Simulation summary

Crystal; Space group; Functional; Remark; Result
Mg4AgGa3; Pmma; r2SCAN; elastically unstable; "elastic constant C44 27.4 GPa; elastic constant C55 -2.2 GPa; elastic constant C66 30.4 GPa"
TlSn2VF8; P-1; r2SCAN+U; -; "depth of the opposite-spin VBM below the overall VBM 0.47 eV; opposite-spin conduction band edge above the CBM 0.73 eV"
monoclinic K2MoI4O14; C2/c, #15; r2SCAN; -; "electron m* (∥ c) 0.77 m_e; electron effective mass along the b axis 3.7 m_e; conduction-band effective mass along the bc-plane normal 26 m_e"
monoclinic Au6Zn2Ga; C2/m, #12; r2SCAN; -; "per-atom electron population of the occupied Ga(4p) states 2.7; DOS-weighted average of E − EF over occupied Ga 4p states -4.49 eV"
YMg2Zn2; I4/mmm; r2SCAN; -; E_form -0.24 eV atom⁻¹
monoclinic C21H17NO; P2_1, #4; r2SCAN+rVV10; -; "nearest-neighbour C–H distance 1.08 angstrom; nearest-neighbour C–O distance 1.23 angstrom; nearest-neighbour C–N distance 1.37 angstrom; nearest-neighbour C–C distance 1.38 angstrom"
monoclinic MnFeP4O12 (manganese iron cyclotetraphosphate); C2/c, #15; r2SCAN+U; -; bulk elastic modulus 62 GPa
orthorhombic TlGaCl4 (thallium tetrachlorogallate); Pnma, #62; HSE06; -; calculated band gap 5.43 eV
Ba2Pt4AuAs3; P-4m2; r2SCAN; -; "average Bader volume of Ba 23.5 Å^3; average Bader volume of Pt 22.5 Å^3; average Bader volume of Au 20.8 Å^3; average Bader volume of As 18.7 Å^3"
double hexagonal close-packed cerium; P6_3/mmc, #194; r2SCAN; -; "ħω_p (intraband, unscreened) 4.21 eV; first (lowest) plasmon energy 10.98 eV; localized surface plasmon resonance quality factor −ε1/ε2 at 633 nm 0.23; solar absorptance of an opaque sample 25 %; visible transmittance T_vis at a film thickness of 10 nm 9 %; width of the energy range where the principal components of Re ε differ in sign 0.00 eV"
C13H22B2N2Zn; P-1; r2SCAN+rVV10; -; "n-type DOS effective mass 3.1 m_e; conduction-band effective DOS at 300 K 1.4e+20 cm⁻³; energy separation to the next conduction band 0.03 eV; hole eff. mass 7.7 m_e; mdh* 7.1 m_e; NV (300 K) 4.7e+20 cm⁻³"
Hf5MnZn4; P4/mmm; r2SCAN; -; "ħω_p (intraband, unscreened) 2.54 eV; lowest bare plasma energy over all polarisations 1.40 eV; first (lowest) plasmon energy 15.90 eV; solar absorptance of an opaque sample 46 %; visible transmittance T_vis at a film thickness of 10 nm 18 %; width of the energy range where the principal components of Re ε differ in sign 0.00 eV"